First-principles data

Q: What does r2SCAN + SOC give for monoclinic calcium lanthanum silver selenide (Ca2LaAgSe4) (P2/m, #10) (remark: The undoped crystal's own electrons and holes change the coefficient by 10 μV/K or more up to 10¹⁸ per cm³ at 900 K, and the second set's often at heavier doping and lower temperature too. Those values hang on the gap, and on giving electrons and holes the same relaxation time. r2SCAN usually makes a gap too narrow. HSE06 gives these bands a gap of 1.75 eV)?
A: The intrinsic electrical conductivity in the most conductive direction divided by the relaxation time at 900 K is 0.0069 ×10¹⁸ per Ω m s, the σ_2/τ (undoped, 900 K) is 0.0064 ×10¹⁸ per Ω m s and the σ/τ (no doping, third principal direction, T = 900 K) is 0.00034 ×10¹⁸ per Ω m s.

Task: estimate the r2SCAN + SOC result for Nd2O2Te (I4/mmm).
Answer: intrinsic electrical conductivity in the a direction divided by the relaxation time at 900 K 0.00032 ×10¹⁸ per Ω m s and σ_c/τ (undoped, 900 K) 3.2e-05 ×10¹⁸ per Ω m s

Q: What does r2SCAN + SOC give for orthorhombic zinc tin phosphide (ZnSnP14) (Pnma, #62) (remark: The undoped crystal's own electrons and holes change the coefficient by 10 μV/K or more up to 10¹⁸ per cm³ at 900 K, and the second set's often at heavier doping and lower temperature too. Those values hang on the gap, and on giving electrons and holes the same relaxation time. r2SCAN usually makes a gap too narrow. In the DFT code and without spin-orbit coupling, HSE06 gives these bands a gap of 1.88 eV)?
A: The intrinsic electrical conductivity in the a direction divided by the relaxation time at 900 K is 0.00072 ×10¹⁸ per Ω m s, the intrinsic electrical conductivity in the b direction divided by the relaxation time at 900 K is 0.0035 ×10¹⁸ per Ω m s and the σ_c/τ (undoped, 900 K) is 0.0013 ×10¹⁸ per Ω m s.

Task: estimate the HSE06 + SOC result for AgScTe2 (P-3m1).
Answer: relaxation-time-normalized electrical conductivity of the undoped crystal at room temperature 9.7e-05 ×10¹⁸ per Ω m s, relaxation-time-normalized electrical conductivity of the undoped crystal at 600 K 0.040 ×10¹⁸ per Ω m s and relaxation-time-normalized electrical conductivity of the undoped crystal at 900 K 0.38 ×10¹⁸ per Ω m s

Task: estimate the r2SCAN + SOC result for marcasite iron ditelluride (remark: The undoped crystal's own electrons and holes change the coefficient by 10 μV/K or more up to 10¹⁹ per cm³ at 600 K and up to 10²⁰ at 900 K, and the second set's often at heavier doping and lower temperature too. Those values hang on the gap, and on giving electrons and holes the same relaxation time. r2SCAN usually makes a gap too narrow).
Answer: intrinsic electrical conductivity in the a direction divided by the relaxation time at room temperature 0.00098 ×10¹⁸ per Ω m s, intrinsic electrical conductivity in the a direction divided by the relaxation time at 600 K 0.15 ×10¹⁸ per Ω m s, intrinsic electrical conductivity in the a direction divided by the relaxation time at 900 K 1.1 ×10¹⁸ per Ω m s, intrinsic electrical conductivity in the b direction divided by the relaxation time at room temperature 0.00070 ×10¹⁸ per Ω m s, intrinsic electrical conductivity in the b direction divided by the relaxation time at 600 K 0.12 ×10¹⁸ per Ω m s and intrinsic electrical conductivity in the b direction divided by the relaxation time at 900 K 0.87 ×10¹⁸ per Ω m s

Q: What does r2SCAN + SOC give for rhombohedral AuSiP (R3m, #160) (remark: The undoped crystal's own electrons and holes change the coefficient by 10 μV/K or more up to 10¹⁹ per cm³ at 900 K, and the second set's often at heavier doping and lower temperature too. Those values hang on the gap, and on giving electrons and holes the same relaxation time. r2SCAN usually makes a gap too narrow. HSE06 gives these bands a gap of 1.34 eV)?
A: The intrinsic electrical conductivity in the a direction divided by the relaxation time at 600 K is 0.0018 ×10¹⁸ per Ω m s, the intrinsic electrical conductivity in the a direction divided by the relaxation time at 900 K is 0.083 ×10¹⁸ per Ω m s, the σ_c/τ (undoped, 600 K) is 0.0018 ×10¹⁸ per Ω m s and the σ_c/τ (undoped, 900 K) is 0.090 ×10¹⁸ per Ω m s.

Q: What does r2SCAN + SOC give for monoclinic TeSe4 (Cc, #9) (remark: The undoped crystal's own electrons and holes change the coefficient by 10 μV/K or more up to 10¹⁸ per cm³ at 600 K and up to 10¹⁹ at 900 K, and the second set's often at heavier doping and lower temperature too. Those values hang on the gap, and on giving electrons and holes the same relaxation time. r2SCAN usually makes a gap too narrow. HSE06 gives these bands a gap of 1.09 eV)?
A: The relaxation-time-normalized electrical conductivity of the undoped crystal at 600 K is 0.010 ×10¹⁸ per Ω m s and the relaxation-time-normalized electrical conductivity of the undoped crystal at 900 K is 0.16 ×10¹⁸ per Ω m s.

Task: estimate the r2SCAN + SOC result for tetragonal silver mercury aluminum sulfide (AgHg2AlS4) (I-42m, #121) (remark: The undoped crystal's own electrons and holes change the coefficient by 10 μV/K or more up to 10¹⁹ per cm³ at 900 K, and the second set's often at heavier doping and lower temperature too. Those values, of which some even have their sign reversed, hang on the gap, and on giving electrons and holes the same relaxation time. r2SCAN usually makes a gap too narrow. HSE06 gives these bands a gap of 1.55 eV).
Answer: intrinsic electrical conductivity in the a direction divided by the relaxation time at 600 K 0.0031 ×10¹⁸ per Ω m s, intrinsic electrical conductivity in the a direction divided by the relaxation time at 900 K 0.081 ×10¹⁸ per Ω m s, σ_c/τ (undoped, 600 K) 0.0029 ×10¹⁸ per Ω m s and σ_c/τ (undoped, 900 K) 0.076 ×10¹⁸ per Ω m s

Task: estimate the r2SCAN + SOC result for monoclinic copper magnesium indium telluride (CuMgInTe3) (Cm, #8) (remark: The undoped crystal's own electrons and holes change the coefficient by 10 μV/K or more up to 10¹⁸ per cm³ at 900 K, and the second set's often at heavier doping and lower temperature too. Those values hang on the gap, and on giving electrons and holes the same relaxation time. r2SCAN usually makes a gap too narrow. HSE06 gives these bands a gap of 1.24 eV).
Answer: intrinsic electrical conductivity in the most conductive direction divided by the relaxation time at 600 K 0.0027 ×10¹⁸ per Ω m s, intrinsic electrical conductivity in the most conductive direction divided by the relaxation time at 900 K 0.073 ×10¹⁸ per Ω m s, σ_2/τ (undoped, 600 K) 0.0018 ×10¹⁸ per Ω m s, σ_2/τ (undoped, 900 K) 0.042 ×10¹⁸ per Ω m s, σ/τ (no doping, third principal direction, T = 600 K) 0.0013 ×10¹⁸ per Ω m s and σ/τ (no doping, third principal direction, T = 900 K) 0.029 ×10¹⁸ per Ω m s

Task: estimate the r2SCAN + SOC result for monoclinic SnHgCu2Te3Se (Cm, #8) (remark: The undoped crystal's own electrons and holes change the coefficient by 10 μV/K or more up to 10²⁰ per cm³ at 300 K, up to 10²⁰ at 600 K and up to 10²⁰ at 900 K, and the second set's often at heavier doping and lower temperature too. Those values, of which some even have their sign reversed, hang on the overlap, and on giving electrons and holes the same relaxation time. r2SCAN can close a real gap. HSE06 gives these bands a gap of 0.15 eV).
Answer: relaxation-time-normalized electrical conductivity of the undoped crystal at room temperature 6.6 ×10¹⁸ per Ω m s, relaxation-time-normalized electrical conductivity of the undoped crystal at 600 K 8.5 ×10¹⁸ per Ω m s and relaxation-time-normalized electrical conductivity of the undoped crystal at 900 K 11 ×10¹⁸ per Ω m s

Q: What does r2SCAN + SOC give for Zn4Se3S (R3m)?
A: The relaxation-time-normalized electrical conductivity of the undoped crystal at 900 K is 5.5e-05 ×10¹⁸ per Ω m s.

Q: What does r2SCAN + SOC give for rhombohedral bismuth magnesium telluride (Bi2MgTe4) (R-3m, #166) (remark: The undoped crystal's own electrons and holes change the coefficient by 10 μV/K or more up to 10¹⁹ per cm³ at 600 K and up to 10²⁰ at 900 K, and the second set's often at heavier doping and lower temperature too. Those values, of which some even have their sign reversed, hang on the gap, and on giving electrons and holes the same relaxation time. r2SCAN usually makes a gap too narrow. HSE06 gives these bands a gap of 0.32 eV)?
A: The intrinsic electrical conductivity in the a direction divided by the relaxation time at room temperature is 0.013 ×10¹⁸ per Ω m s, the intrinsic electrical conductivity in the a direction divided by the relaxation time at 600 K is 0.34 ×10¹⁸ per Ω m s, the intrinsic electrical conductivity in the a direction divided by the relaxation time at 900 K is 1.3 ×10¹⁸ per Ω m s, the σ_c/τ (undoped, 300 K) is 0.0029 ×10¹⁸ per Ω m s, the σ_c/τ (undoped, 600 K) is 0.053 ×10¹⁸ per Ω m s and the σ_c/τ (undoped, 900 K) is 0.18 ×10¹⁸ per Ω m s.

Task: estimate the r2SCAN + SOC result for tetragonal silver zinc indium telluride (AgZn2InTe4) (I-42m, #121) (remark: The undoped crystal's own electrons and holes change the coefficient by 10 μV/K or more up to 10¹⁸ per cm³ at 900 K, and the second set's often at heavier doping and lower temperature too. Those values hang on the gap, and on giving electrons and holes the same relaxation time. r2SCAN usually makes a gap too narrow. HSE06 gives these bands a gap of 1.28 eV).
Answer: intrinsic electrical conductivity in the a direction divided by the relaxation time at 600 K 0.00056 ×10¹⁸ per Ω m s, intrinsic electrical conductivity in the a direction divided by the relaxation time at 900 K 0.018 ×10¹⁸ per Ω m s, σ_c/τ (undoped, 600 K) 0.00051 ×10¹⁸ per Ω m s and σ_c/τ (undoped, 900 K) 0.016 ×10¹⁸ per Ω m s

Task: estimate the r2SCAN + SOC result for tetragonal Ag2Ba2TeSF2 (P4mm, #99).
Answer: intrinsic electrical conductivity in the a direction divided by the relaxation time at 900 K 0.00022 ×10¹⁸ per Ω m s and σ_c/τ (undoped, 900 K) 0.00011 ×10¹⁸ per Ω m s

Task: estimate the r2SCAN + SOC result for spinel Sc2CdS4.
Answer: relaxation-time-normalized electrical conductivity of the undoped crystal at 900 K 0.0017 ×10¹⁸ per Ω m s

Task: estimate the r2SCAN + SOC result for tetragonal rhodium tantalum oxide (RhTaO4) (I41md, #109) (remark: The undoped crystal's own electrons and holes change the coefficient by 10 μV/K or more up to 10¹⁸ per cm³ at 900 K, and the second set's often at heavier doping and lower temperature too. Those values hang on the gap, and on giving electrons and holes the same relaxation time. r2SCAN usually makes a gap too narrow. HSE06 gives these bands a gap of 2.72 eV).
Answer: intrinsic electrical conductivity in the a direction divided by the relaxation time at 600 K 3e-05 ×10¹⁸ per Ω m s, intrinsic electrical conductivity in the a direction divided by the relaxation time at 900 K 0.0034 ×10¹⁸ per Ω m s, σ_c/τ (undoped, 600 K) 4e-05 ×10¹⁸ per Ω m s and σ_c/τ (undoped, 900 K) 0.0045 ×10¹⁸ per Ω m s